First-principles data

At the binary-encounter-Bethe (BEB) theory on Hartree-Fock orbitals with an ωB97M-V threshold level, gaseous ZnCl(NEt2) (name: chloro(diethylamido)zinc) (remark: this method missed its lab check) shows a maximum of the total ionization cross section σ_ion(E) for electron collisions of 18.3 Å². At the binary-encounter-Bethe (BEB) theory on G0W0 levels//ωB97X-D3(BJ) level, gaseous NCl3 (name: nitrogen trichloride) (remark: this method missed its lab check) shows a maximum of the total ionization cross section σ_ion(E) for electron collisions of 11.8 Å². At the binary-encounter-Bethe (BEB) theory on G0W0 levels//ωB97X-D3(BJ) level, gaseous LaH(NHMe)2 (name: hydridobis(methylamido)lanthanum) (remark: not checked against measurements) shows a maximum of the total ionization cross section σ_ion(E) for electron collisions of 19.2 Å² and an electron energy at which the ionization cross section peaks of 68 eV. At the binary-encounter-Bethe (BEB) theory on Hartree-Fock orbitals with an ωB97M-V threshold level, gaseous TeO(OH)2 (name: dihydroxooxotellurium) (remark: this method missed its lab check) shows a maximum of the total ionization cross section σ_ion(E) for electron collisions of 8.53 Å². At the binary-encounter-Bethe (BEB) theory on G0W0 levels//ωB97X-D3(BJ) level, gaseous ZnHI (name: hydridoiodozinc) (remark: this method missed its lab check) shows a maximum of the total ionization cross section σ_ion(E) for electron collisions of 8.93 Å². According to binary-encounter-Bethe (BEB) theory on Hartree-Fock orbitals with an ωB97M-V threshold, gaseous BMe2(OPh) (name: dimethyl(phenoxy)borane) (remark: this method missed its lab check) has a maximum of the total ionization cross section σ_ion(E) for electron collisions of 20.8 Å². According to binary-encounter-Bethe (BEB) theory on G0W0 levels//ωB97X-D3(BJ), gaseous Ru(CO)(NH3) (name: ammine(carbonyl)ruthenium) (remark: not checked against measurements) has a maximum of the total ionization cross section σ_ion(E) for electron collisions of 15.6 Å² and an electron energy at which the ionization cross section peaks of 72 eV. According to binary-encounter-Bethe (BEB) theory on G0W0 levels//ωB97X-D3(BJ), gaseous SiH(NSi2H6) (name: (disilylamido)hydridosilicon) (remark: this method missed its lab check) has a maximum of the total ionization cross section σ_ion(E) for electron collisions of 14.8 Å². At the binary-encounter-Bethe (BEB) theory on G0W0 levels//ωB97X-D3(BJ) level, gaseous NbCl5(OH2) (name: aquapentachloroniobium) (remark: not checked against measurements) shows a maximum of the total ionization cross section σ_ion(E) for electron collisions of 24.3 Å² and an electron energy at which the ionization cross section peaks of 70 eV. At the binary-encounter-Bethe (BEB) theory on G0W0 levels//ωB97X-D3(BJ) level, gaseous PH2(iPr) (name: isopropylphosphine) (remark: this method missed its lab check) shows a maximum of the total ionization cross section σ_ion(E) for electron collisions of 13.5 Å². At the binary-encounter-Bethe (BEB) theory on G0W0 levels//ωB97X-D3(BJ) level, gaseous Ni(O2CH) (name: (formato)nickel) (remark: not checked against measurements) shows a maximum of the total ionization cross section σ_ion(E) for electron collisions of 9.92 Å² and an electron energy at which the ionization cross section peaks of 102 eV. At the binary-encounter-Bethe (BEB) theory on G0W0 levels//ωB97X-D3(BJ) level, gaseous SeOCl2 (name: dichlorooxoselenium) (remark: this method missed its lab check) shows a maximum of the total ionization cross section σ_ion(E) for electron collisions of 11.7 Å². At the binary-encounter-Bethe (BEB) theory on G0W0 levels//ωB97X-D3(BJ) level, gaseous CrCp2 (name: bis(cyclopentadienyl)chromium) (remark: not checked against measurements) shows a maximum of the total ionization cross section σ_ion(E) for electron collisions of 29.5 Å² and an electron energy at which the ionization cross section peaks of 72 eV. According to binary-encounter-Bethe (BEB) theory on G0W0 levels//ωB97X-D3(BJ), gaseous InH(NMe2) (name: (dimethylamido)hydridoindium) (remark: this method missed its lab check) has a maximum of the total ionization cross section σ_ion(E) for electron collisions of 14.0 Å². At the binary-encounter-Bethe (BEB) theory on G0W0 levels//ωB97X-D3(BJ) level, gaseous Si(vinyl)Cl2 (name: dichloro(vinyl)silicon) (remark: this method missed its lab check) shows a maximum of the total ionization cross section σ_ion(E) for electron collisions of 15.1 Å². According to binary-encounter-Bethe (BEB) theory on G0W0 levels//ωB97X-D3(BJ), gaseous SiF3(hfac) (name: trifluoro(hexafluoroacetylacetonato)silane) (remark: this method missed its lab check) has a maximum of the total ionization cross section σ_ion(E) for electron collisions of 22.6 Å². At the binary-encounter-Bethe (BEB) theory on G0W0 levels//ωB97X-D3(BJ) level, gaseous Hf(OH)4 (name: tetrahydroxohafnium) (remark: not checked against measurements) shows a maximum of the total ionization cross section σ_ion(E) for electron collisions of 12.8 Å² and an electron energy at which the ionization cross section peaks of 88 eV. At the binary-encounter-Bethe (BEB) theory on G0W0 levels//ωB97X-D3(BJ) level, gaseous Ga(EtCp)Me2 (name: (ethylcyclopentadienyl)dimethylgallium) (remark: this method missed its lab check) shows a maximum of the total ionization cross section σ_ion(E) for electron collisions of 28.0 Å². According to binary-encounter-Bethe (BEB) theory on G0W0 levels//ωB97X-D3(BJ), gaseous SiH(NHtBu)2 (name: bis(tert-butylamido)hydridosilicon) (remark: this method missed its lab check) has a maximum of the total ionization cross section σ_ion(E) for electron collisions of 32.8 Å². According to binary-encounter-Bethe (BEB) theory on G0W0 levels//ωB97X-D3(BJ), gaseous SnH(NH2)2 (name: diamidohydridotin) (remark: this method missed its lab check) has a maximum of the total ionization cross section σ_ion(E) for electron collisions of 10.6 Å². According to binary-encounter-Bethe (BEB) theory on Hartree-Fock orbitals with an ωB97M-V threshold, gaseous AlHMe2 (name: hydridodimethylaluminium (DMAH)) (remark: this method missed its lab check) has a maximum of the total ionization cross section σ_ion(E) for electron collisions of 9.65 Å². According to binary-encounter-Bethe (BEB) theory on G0W0 levels//ωB97X-D3(BJ), gaseous Si(OtBu)3 (name: tris(tert-butoxo)silicon) (remark: this method missed its lab check) has a maximum of the total ionization cross section σ_ion(E) for electron collisions of 43.5 Å². According to binary-encounter-Bethe (BEB) theory on Hartree-Fock orbitals with an ωB97M-V threshold, gaseous SiFCl2Br (name: bromodichlorofluorosilane) (remark: this method missed its lab check) has a maximum of the total ionization cross section σ_ion(E) for electron collisions of 12.3 Å². According to binary-encounter-Bethe (BEB) theory on G0W0 levels//ωB97X-D3(BJ), gaseous MoO2Cl2(OMe2) (name: dichloro(dimethyl ether)dioxomolybdenum) (remark: not checked against measurements) has a maximum of the total ionization cross section σ_ion(E) for electron collisions of 21.5 Å² and an electron energy at which the ionization cross section peaks of 81 eV. According to binary-encounter-Bethe (BEB) theory on G0W0 levels//ωB97X-D3(BJ), gaseous MoMe5 (name: pentamethylmolybdenum) (remark: not checked against measurements) has a maximum of the total ionization cross section σ_ion(E) for electron collisions of 24.0 Å² and an electron energy at which the ionization cross section peaks of 68 eV. According to binary-encounter-Bethe (BEB) theory on G0W0 levels//ωB97X-D3(BJ), gaseous Me2C=CH2 (name: isobutene) (remark: this method missed its lab check) has a maximum of the total ionization cross section σ_ion(E) for electron collisions of 11.2 Å². At the binary-encounter-Bethe (BEB) theory on G0W0 levels//ωB97X-D3(BJ) level, gaseous Mg(OH)(OEt) (name: ethoxo(hydroxo)magnesium) (remark: this method missed its lab check) shows a maximum of the total ionization cross section σ_ion(E) for electron collisions of 12.7 Å². At the binary-encounter-Bethe (BEB) theory on G0W0 levels//ωB97X-D3(BJ) level, gaseous OsOF (name: fluorooxoosmium) (remark: not checked against measurements) shows a maximum of the total ionization cross section σ_ion(E) for electron collisions of 8.53 Å² and an electron energy at which the ionization cross section peaks of 86 eV. At the binary-encounter-Bethe (BEB) theory on Hartree-Fock orbitals with an ωB97M-V threshold level, gaseous POF2 (name: difluorooxophosphorus) (remark: this method missed its lab check) shows a maximum of the total ionization cross section σ_ion(E) for electron collisions of 5.41 Å². At the binary-encounter-Bethe (BEB) theory on G0W0 levels//ωB97X-D3(BJ) level, gaseous Cr(C6H6) (name: (benzene)chromium) (remark: not checked against measurements) shows a maximum of the total ionization cross section σ_ion(E) for electron collisions of 20.3 Å² and an electron energy at which the ionization cross section peaks of 70 eV. At the binary-encounter-Bethe (BEB) theory on Hartree-Fock orbitals with an ωB97M-V threshold level, gaseous SnCl4(NMe3) (name: tetrachloro(trimethylamine)tin) (remark: this method missed its lab check) shows a maximum of the total ionization cross section σ_ion(E) for electron collisions of 25.2 Å². At the binary-encounter-Bethe (BEB) theory on G0W0 levels//ωB97X-D3(BJ) level, gaseous Co(C2H4)2 (name: bis(ethylene)cobalt) (remark: not checked against measurements; spin-contaminated) shows a maximum of the total ionization cross section σ_ion(E) for electron collisions of 16.4 Å² and an electron energy at which the ionization cross section peaks of 82 eV.